Simulation summary

## prereactive complex in the gas-phase abstraction reaction of Br atoms with Hf(CH3O)4 forming Hf(CH3O)3(HCHO) and HBr, in the doublet electronic state
ωB97X-D3(BJ) results
S − S(separated reactants) at 298 K and 1 bar: -112.6 J/(mol K)
Hf–Br bond length (additional bond between the reactants): 2.85 Å
Mayer bond order of the extra hafnium–bromine bond connecting the two reactant fragments: 0.29
O–Br bond length (additional bond between the reactants): 2.45 Å
Mayer bond order of the extra oxygen–bromine bond connecting the two reactant fragments: 0.38
net charge of the first reactant fragment from Hirshfeld population analysis: 0.06 e

## post-reaction complex for the gas-phase ligand metathesis RuO(CH3)2F2 + Al(CH3)3 → RuO(CH3)3F + Al(CH3)2F, total electron spin 0
ωB97X-D3(BJ) results
S − S(separated reactants) at 298 K and 1 bar: -188.7 J/(mol K)
F–Al bond length (additional bond between the reactants): 1.82 Å
Mayer bond order of the extra fluorine–aluminum bond connecting the two reactant fragments: 0.56
net charge of the first reactant fragment from Hirshfeld population analysis: -0.03 e